DFT results

* a-HfO2 (6.7 F/nm²), surface Hf atom (bonded to 3 O and 3 F, and to Cl of the adsorbate; 2.7 Å below the adsorbate-free surface's top heavy atom) beside intact adsorbed AlCl3, coverage 0.84 × 10¹⁴ cm⁻²: r2SCAN ΔSCF on r2SCAN+rVV10 geometries (remark: its lab check passed, but had no case like this; one small patch, and a learned potential made the glass; the surface is metastable, as it has a lower form; less sure for a transition metal in a compound) core-level Hf 4f7/2 binding-energy shift (relative to the substrate's own line) 0.79 eV, initial-state part of the Hf 4f7/2 shift (relative to the substrate's own line) 0.64 eV, final-state (screening) part of the Hf 4f7/2 shift (relative to the substrate's own line) 0.15 eV